Computed values

## GaAl3N3P (Amm2)
GGA-PBEsol results
volume: 13 Å³/atom